When the θ-CuAl2 (101)[010] symmetric tilt grain boundary with Ag replacing Al (1.08 solute atoms per nm²) is calculated with RPBE (remark: not checked against measurements; a lower structure of the clean boundary exists), the segregation energy relative to the equivalent site in bulk CuAl2 (negative if bound), most stable site is -0.28 eV.